DFT results

With DFT (r2SCAN), we obtain for Tm2Ir3Al (P63/mmc) (element: Al) an average screening contribution to the Al 2p3/2 shift of 0.37 eV.

Calculations on TmPt2Al (P63/mmc) (element: Al) with DFT (r2SCAN) yield an average screening contribution to the Al 2p3/2 shift of 0.23 eV.